First-principles data

crystal & symmetry & system & theory & remark & result \\
\hline
Lu$_{2}$Pt intermetallic & Pnma & (010) facet, 9.2 Å thick film & HSEsol & doubtful: it includes the strain energy of another functional's geometry & surface energy 1.26 J/m² \\
Be6NiZn & R-3m & (11-20) surface, 9.2 Å film & HSE06 hybrid DFT & doubtful: it includes the strain energy of another functional's geometry & surface energy 1.81 J/m² \\
zirconium tantalum germanide (Zr$_{3}$Ta$_{2}$Ge$_{3}$) & P6$_{3}$/mcm & neutral Ta monovacancy, 32-atom supercell, referenced to the pure elements & optB88-vdW & doubtful: it includes the strain energy of another functional's geometry & formation energy E$_{f}$ 1.38 eV \\
Pd$_{2}$Ag$_{7}$ intermetallic & P$\bar{3}$1m & (10$\bar{1}$0) facet, 4.3 Å thick film & r2SCAN meta-GGA & doubtful & D(E) averaged from about 0.2 eV below to about 0.2 eV above E$_{F}$ 0.264 states/eV per atom \\
Ca2BiAs & P4/mmm & (110) surface, 12.5 Å film & PET-OMat-S (machine-learned potential) & - & surface energy 0.41 J/m² \\
ScAgZn$_{2}$ intermetallic & Fm$\bar{3}$m & - & OFR2 & doubtful: it includes the strain energy of another functional's geometry & formation energy per atom -0.28 eV atom⁻¹ \\
BiC$_{2}$La$_{6}$Sb & Fm$\bar{3}$m & - & r2SCAN meta-GGA & - & D(E) averaged from about 0.4 eV below to about 0.4 eV above E$_{F}$ 0.693 states/eV per atom; Hill-averaged shear modulus G$_{H}$ 40.30 GPa; Hill-averaged Young's modulus 100.4 GPa; alloy formation enthalpy from the Pm$\bar{3}$m parent compounds La$_{3}$CSb and La$_{3}$CBi 0.751 meV per atom; Poisson's ratio (Voigt–Reuss–Hill average) 0.246; longitudinal acoustic velocity (polycrystalline average) 4.136 km s⁻¹ \\
chalcopyrite zinc tin diarsenide & - & Fe substituting for Zn, 1-in-8 replacement & DFT (PBEsol) & doubtful & substitutional energy 1.31 eV \\
Ca4N2ClI & R-3m & (11-20) surface, 5.5 Å film & HSE06 hybrid DFT & - & ionisation energy 3.42 eV \\
Ca2Ni4ZnP3 & C222 & Se substituting for P (5-fold site), 1 in 9 & PET-OMAD-S (machine-learned potential) & - & substitutional energy 0.14 eV \\
CuZn3Ga & Cmcm & (100) surface, 6.4 Å film & r²SCAN+D3(BJ)-ATM & doubtful & D(E) averaged from about 0.2 eV below to about 0.2 eV above E$_{F}$ 0.367 states/eV per atom \\
CdGaNO & Pca2$_{1}$ & (010) facet, 13.8 Å thick film & DFT-LDA & - & ionisation energy 5.36 eV \\
molybdenum tantalum arsenide (MoTaAs$_{3}$) & C2/m & - & MACE-MPA-0 (machine-learned potential) & - & volume 18.2 Å^3/atom \\
yttrium ruthenium phosphide (YRu$_{4}$P$_{2}$) & P4$_{2}$/mnm & (001) facet, 7.5 Å thick film & vdW-DF2 & doubtful: it includes the strain energy of another functional's geometry & surface energy 1.67 J/m² \\
Mg$_{6}$SeTe$_{5}$ & C2/m & - & r2SCAN meta-GGA & - & volume 25.3 Å^3/atom \\
Zr$_{2}$ScIr$_{6}$Co$_{3}$ intermetallic & C2/m & - & HSE06 hybrid DFT & doubtful: it relaxed to a cell whose proportions differ from the given one's by over 8% & computed E$_{gap}$ 0.00 eV \\
TiCu$_{3}$ intermetallic & P6$_{3}$/mmc & (0001) facet, 8.3 Å thick film & EAM (force field) & - & surface energy 1.54 J/m² \\
titanium indium sulfide (Ti$_{3}$InS$_{6}$) & R$\bar{3}$ & - & rev-vdW-DF2 & - & computed E$_{gap}$ 0.00 eV \\
calcium nickel germanide (CaNi$_{4}$Ge$_{6}$) & I$\bar{4}$2m & (100) facet, 9.4 Å thick film & DFT (PBEsol) & - & surface energy 1.26 J/m² \\
La$_{4}$AlSn$_{3}$ intermetallic & Pmm2 & Cd substituting for Al, 1-in-4 replacement & HSE06 hybrid DFT & doubtful: it includes the strain energy of another functional's geometry & substitutional energy 0.37 eV \\
potassium lanthanum zirconium oxide (KLaZr$_{2}$O$_{6}$) & C2/m & - & MACE-MPA-0+D3(BJ) (machine-learned potential) & - & Hill-averaged shear modulus G$_{H}$ 30.93 GPa; Hill-averaged Young's modulus 81.56 GPa; Poisson's ratio (Voigt–Reuss–Hill average) 0.319; longitudinal acoustic velocity (polycrystalline average) 5.399 km s⁻¹; transverse acoustic velocity v$_{T}$ in polycrystalline form 2.786 km s⁻¹; Debye temperature from elastic constants 347.9 K \\
RuIrCo & I4mm & In substituting for Ru, 1 in 9 & r2SCAN meta-GGA & - & substitutional energy 0.30 eV \\
NiAu$_{2}$Sn$_{4}$ intermetallic & C2/m & (001) facet, 5.8 Å thick film & r²SCAN+rVV10 & - & workfunction 4.68 eV \\
SrZrO3 & C2/c & (010) surface, 10.0 Å film & DFT (PBEsol) & - & surface energy 1.17 J/m² \\